DFT results

With r²SCAN, we obtain for an O atom (of a hydroxyl; neighbours In at 2.15 Å (which has 6 O), In at 2.18 Å (6 O), In at 2.54 Å (6 O); H at 0.993 Å; 0.99 Å from the defect) at interstitial H (charge +1; as a hydroxyl; nearest metals In at 2.6 Å, Zn at 2.6 Å, In at 2.7 Å, In at 2.9 Å and In at 3.0 Å) in amorphous In-Zn-O with In:Zn = 1:1 (remark: not checked against measurements; a learned potential made the glass; includes a lasting rearrangement of the glass; without the cell's charged background, about 0.2 eV higher per unit of positive charge; with the core hole its sign may differ) an initial-state contribution to the O 1s binding energy shift from the average over O atoms in the defect-free film of 0.74 eV and an initial-state chemical shift of the O 1s XPS binding energy from the same atom's defect-free value of 0.99 eV. Calculations on an O atom (bonded to 3 In; 3.48 Å from the defect) at an O vacancy (charge +2; the missing O was bonded to 3 In and 1 Ga; nearest metals In at 2.0 Å, In at 2.2 Å, Ga at 2.8 Å, In at 2.8 Å and In at 3.5 Å) in a-InGaZnO4 cooled at a rate of 270 × 10¹² K/s with r²SCAN (remark: not checked against measurements; a learned potential made the glass; the structure isn't a minimum in HSE06; includes a lasting rearrangement of the glass; without the cell's charged background, about 0.2 eV higher per unit of positive charge; with the core hole its sign may differ) yield an initial-state contribution to the O 1s binding energy shift from the average over O atoms in the defect-free film of -0.34 eV and an initial-state chemical shift of the O 1s XPS binding energy from the same atom's defect-free value of -0.07 eV. With r²SCAN, we obtain for an O atom (neighbours Ga at 1.85 Å (which has 4 O), Zn at 1.96 Å (4 O), Zn at 2.06 Å (4 O), In at 2.27 Å (6 O); 2.86 Å from the defect) at an O vacancy (charge +2; the missing O was bonded to 1 In, 1 Ga and 2 Zn; nearest metals Zn at 2.4 Å, In at 2.4 Å, Zn at 2.6 Å, Ga at 2.8 Å and Ga at 3.6 Å) in amorphous multicomponent oxide with In, Ga and Zn cations in a mole ratio of 1:1:2 (remark: not checked against measurements; a learned potential made the glass; includes a lasting rearrangement of the glass; without the cell's charged background, about 0.2 eV higher per unit of positive charge; with the core hole its sign may differ) an initial-state contribution to the O 1s binding energy shift from the average over O atoms in the defect-free film of 0.64 eV and an initial-state chemical shift of the O 1s XPS binding energy from the same atom's defect-free value of 1.36 eV. With r²SCAN, we obtain for an O atom (bonded to 2 In and 2 Zn; 3.31 Å from the defect) at an O vacancy holding two H (charge 0; as two H on metals; the missing O was bonded to 2 In and 1 Zn; nearest metals In at 2.1 Å, In at 2.1 Å, Zn at 2.2 Å, In at 3.2 Å and Zn at 3.2 Å) in amorphous In-Ga-Zn oxide (In:Ga:Zn = 5:1:3) (remark: not checked against measurements; a learned potential made the glass; with the core hole its sign may differ) an initial-state contribution to the O 1s binding energy shift from the average over O atoms in the defect-free film of 0.22 eV and an initial-state chemical shift of the O 1s XPS binding energy from the same atom's defect-free value of 0.03 eV. Calculations on an O atom (bonded to 1 In and 3 Zn; 3.29 Å from the defect) at an O vacancy holding two H (charge +2; as one H on metal and a hydroxyl; the missing O was bonded to 1 In, 1 Ga and 1 Zn; nearest metals Ga at 2.1 Å, Zn at 2.5 Å, In at 2.7 Å, Zn at 3.3 Å and Ga at 3.5 Å) in amorphous In-Ga-Zn oxide (In:Ga:Zn = 1:3:6) with r²SCAN (remark: not checked against measurements; a learned potential made the glass; without the cell's charged background, about 0.2 eV higher per unit of positive charge; with the core hole its sign may differ) yield an initial-state contribution to the O 1s binding energy shift from the average over O atoms in the defect-free film of 0.35 eV and an initial-state chemical shift of the O 1s XPS binding energy from the same atom's defect-free value of 0.40 eV. Calculations on an O atom (bonded to 2 In and 2 Ga; to 3 In and 1 Ga without the defect; 3.23 Å from the defect) at interstitial H (charge -1; as a hydroxyl; nearest metals Ga at 2.4 Å, Zn at 2.6 Å, Ga at 2.6 Å, Ga at 2.6 Å and In at 2.9 Å) in amorphous multicomponent oxide with In, Ga and Zn cations in a mole ratio of 2:1:1 with r²SCAN (remark: not checked against measurements; a learned potential made the glass; the structure isn't a minimum in HSE06; metals trap two of the electrons, and in HSE06 such forms are almost never as stable as charge +1; includes a lasting rearrangement of the glass; without the cell's charged background, about 0.2 eV higher per unit of positive charge; with the core hole its sign may differ) yield an initial-state contribution to the O 1s binding energy shift from the average over O atoms in the defect-free film of -0.07 eV and an initial-state chemical shift of the O 1s XPS binding energy from the same atom's defect-free value of -0.25 eV. Calculations on an O atom (bonded to 2 In, 1 Ga and 1 Zn; 2.67 Å from the defect) at interstitial H (charge -1; as H on metal; nearest metals In at 1.8 Å, In at 2.2 Å, Zn at 2.4 Å, In at 2.5 Å and In at 3.1 Å) in amorphous In-Ga-Zn oxide (In:Ga:Zn = 4:2:3) with r²SCAN (remark: not checked against measurements; a learned potential made the glass; usually not the lowest form at this charge; without the cell's charged background, about 0.2 eV higher per unit of positive charge; with the core hole its sign may differ) yield an initial-state contribution to the O 1s binding energy shift from the average over O atoms in the defect-free film of 0.11 eV and an initial-state chemical shift of the O 1s XPS binding energy from the same atom's defect-free value of 0.03 eV. Calculations on an O atom (bonded to 1 In and 3 Zn; 3.57 Å from the defect) at interstitial H (charge -1; as H on metal; nearest metals In at 1.9 Å, In at 1.9 Å, In at 3.1 Å, Zn at 3.1 Å and Zn at 3.2 Å) in amorphous In-Zn-O with In:Zn = 1:2 with r²SCAN (remark: not checked against measurements; a learned potential made the glass; usually not the lowest form at this charge; without the cell's charged background, about 0.2 eV higher per unit of positive charge; with the core hole its sign may differ) yield an initial-state contribution to the O 1s binding energy shift from the average over O atoms in the defect-free film of -0.22 eV and an initial-state chemical shift of the O 1s XPS binding energy from the same atom's defect-free value of -0.07 eV. With r²SCAN, we obtain for an O atom (bonded to 2 In and 2 Zn; 3.03 Å from the defect) at an O vacancy holding one H (charge -1; as H on metal; the missing O was bonded to 3 In and 1 Ga; nearest metals Ga at 2.3 Å, In at 2.3 Å, In at 2.4 Å, In at 2.5 Å and Zn at 3.1 Å) in amorphous multicomponent oxide with In, Ga and Zn cations in a mole ratio of 1:2:1 (remark: not checked against measurements; a learned potential made the glass; it may ionize in a larger cell; metals trap two of the electrons, and in HSE06 such forms are almost never as stable as charge +1; includes a lasting rearrangement of the glass; without the cell's charged background, about 0.2 eV higher per unit of positive charge; with the core hole its sign may differ) an initial-state contribution to the O 1s binding energy shift from the average over O atoms in the defect-free film of -0.07 eV and an initial-state chemical shift of the O 1s XPS binding energy from the same atom's defect-free value of -0.39 eV. Calculations on an O atom (bonded to 4 Zn; 3.09 Å from the defect) at an O vacancy holding one H (charge +1; as H on metal; the missing O was bonded to 2 In and 1 Zn; nearest metals Zn at 1.8 Å, In at 2.1 Å, Zn at 2.7 Å, In at 2.7 Å and Zn at 2.9 Å) in amorphous In-Zn-O with In:Zn = 1:3 with r²SCAN (remark: not checked against measurements; a learned potential made the glass; includes a lasting rearrangement of the glass; without the cell's charged background, about 0.2 eV higher per unit of positive charge; with the core hole its sign may differ) yield an initial-state contribution to the O 1s binding energy shift from the average over O atoms in the defect-free film of 0.27 eV and an initial-state chemical shift of the O 1s XPS binding energy from the same atom's defect-free value of 0.16 eV. With r²SCAN, we obtain for an O atom (bonded to 3 Ga; 3.09 Å from the defect) at an O vacancy (charge +2; the missing O was bonded to 1 In, 1 Ga and 1 Zn; nearest metals In at 2.2 Å, Ga at 2.5 Å, Zn at 2.7 Å, Zn at 3.0 Å and Ga at 3.8 Å) in amorphous In-Ga-Zn oxide (In:Ga:Zn = 1:3:2) (remark: not checked against measurements; a learned potential made the glass; includes a lasting rearrangement of the glass; without the cell's charged background, about 0.2 eV higher per unit of positive charge; with the core hole its sign may differ) an initial-state contribution to the O 1s binding energy shift from the average over O atoms in the defect-free film of 0.67 eV and an initial-state chemical shift of the O 1s XPS binding energy from the same atom's defect-free value of 0.17 eV.